Computed values

| compound | symmetry | system | method | remark | result |
|---|---|---|---|---|---|
| amorphous InGaZnO4 of low density (5.24 g/cm³) | - | In atom (neighbours O at 2.06, 2.06, 2.09 and 2.11 Å; nearest metal Zn at 3.24 Å; 5.4 Å from the defect) at an O vacancy (charge +1; the missing O was bonded to 1 In, 1 Ga and 2 Zn; nearest metals In at 1.9 Å, Zn at 2.3 Å, Zn at 2.4 Å, Ga at 2.7 Å and Zn at 3.6 Å) | r2SCAN | not checked against measurements; a learned potential made the glass; this method's Ga and In couplings were 30 to 70% too small in two measured radicals; the isotropic part lacks core polarization; this form is never the stable one in HSE06 | isotropic hyperfine constant A_iso of ¹¹⁵In 158 MHz; ¹¹⁵In hyperfine coupling tensor principal component (smallest in magnitude) 154 MHz; ¹¹⁵In hyperfine coupling tensor principal component (intermediate in magnitude) 155 MHz; largest-magnitude eigenvalue of the In-115 hyperfine matrix 164 MHz |
| RuO2 adsorbed on Ru(0001) with an O precoverage of 3.9 nm⁻² | - | slab area 1.02 × 10⁻¹⁴ cm² per cell | optB88-vdW//rev-vdW-DF2 | the same calculation in rev-vdW-DF2 missed its lab check on clean surfaces; the layer rearranges into a higher form than its reference, and a lower one may exist | adsorption energy ΔE_ads (exothermic negative) -4.27 eV; weakening of adsorption relative to the clean surface (positive if weaker) 0.68 eV |
| C2H2 surface species on a Mo3Si(110) slab with silicon termination | - | - | RPBE//rev-vdW-DF2 | the same calculation in rev-vdW-DF2 missed its lab check on binding energies | harmonic free energy of adsorption at 10 Pa and 200 °C -0.39 eV; harmonic free energy of adsorption at 10 Pa and 300 °C -0.13 eV; harmonic free energy of adsorption at 10 Pa and 400 °C 0.12 eV |
| AlN(0001), with NH2 on three in four of the top Al atoms and NH3 on the rest, carrying the product of N-H* + Ru(EtCp)2 → N-Ru(EtCp)* + EtCpH | - | reaction Ru(EtCp)* + H2 → RuH* + EtCpH, at a gas pressure of 10 Pa, in a 1.00 nm² simulation cell | transition-state theory on r²SCAN+rVV10 | not checked against measurements; a higher saddle may lie on the way; a structure isn't fully relaxed; the polar slab has an unscreened field; the precursor's own reaction is doubtful; the product can fall back, so it assumes a further step that takes 1 s; the reference surface relaxed to a lower form | log10 of the net rate per site in s⁻¹ at 150 °C, ignoring competing reactions -23.4; log10 of the net rate per site in s⁻¹ at 250 °C, ignoring competing reactions -21.0; log10 of the net rate per site in s⁻¹ at 350 °C, ignoring competing reactions -19.3; log10 of the net rate per site in s⁻¹ at 450 °C, ignoring competing reactions -16.6 |
| substitutional Ga impurity at a lattice site 3.0 Å beneath the (100) surface of Mo | - | - | rev-vdW-DF2 | this method missed its lab check on pure metals; reference state: run without spin, though it may be magnetic | segregation energy ΔE_seg referenced to a like site 4.6 Å beneath the surface (negative values favour this site) -0.47 eV |
| MgCd | Pmma, #51 | structure optimized with r2SCAN, axes chosen so that c > a > b | r²SCAN + SOC | - | product of bulk resistivity and electron mean free path for current along a, with constant mean free path 13.2 ×10⁻¹⁶ Ω m²; ρ₀λ product along b (constant mean free path approximation) 11.3 ×10⁻¹⁶ Ω m²; (ρ₀λ)_c, constant mean free path 15.4 ×10⁻¹⁶ Ω m²; ρλ product (constant mean free path, from the direction-averaged conductivity) 13.1 ×10⁻¹⁶ Ω m² |
| calcium- and niobium-codoped wurtzite GaN, with 4.17% and 2.08% of cation sites occupied, respectively | - | stress-free, one Ga45Ca2NbN48 SQS, homogeneous ferroelectric reversal along the path through the layered-hexagonal nonpolar reference | r2SCAN | the same calculation in r2SCAN+rVV10 missed its lab check; real films switch at far lower fields | ideal coercive field from the steepest point of the switching energy profile, forward 36.4 MV/cm; intrinsic switching field from the maximum slope of the energy path, backward 36.5 MV/cm |
| unmodified (-111) face of monoclinic-phase ZrO2 | - | etch step CH3F(g) → CH3 (on 1 O) + F (on 1 Zr) (CH3F breaking its C-F bond), periodic surface cell, 1.33 nm² in area | r²SCAN+rVV10 | not checked against measurements | E_ads of the reactant prior to reaction (more negative = stronger binding) -0.74 eV; reaction energy ΔEr from the isolated reactants to the product -1.95 eV |
| clean Si(001)-2×1 | - | band of the O-H stretch of OH bonded to Si (one mode per cell) at the reacting site after the step H2O(g) → OH* + H* (at the two atoms of one dimer (bare Si and bare Si)), 2.4 nm² cell | rev-vdW-DF2 | the product may have lower forms | d_avg of the bonds involved in the stretching mode 0.973 Å |
| SrF⁻ formation by electron attachment to gas-phase SrF2 with loss of a neutral fluorine atom | - | - | ωB97M-V//ωB97X-D3(BJ) | not checked against measurements | thermochemical threshold at 0 K 5.01 eV |
| dissociative ionization of gaseous MoO2Cl into MoOCl + O⁺ + 2 e⁻ by electron impact | - | - | r²SCAN-D4//ωB97X-D3(BJ) | not checked against measurements | thermochemical threshold at 0 K 20.15 eV |
| SiC | P63mc, #186 | single Shockley stacking fault (3,1) on (0001), 4H stacking, Zhdanov indices ordered towards the Si-face side | PBEsol on r²SCAN geometries | - | −eΔφ across the fault, going toward the cation face (φ = electrostatic potential) -0.001 eV |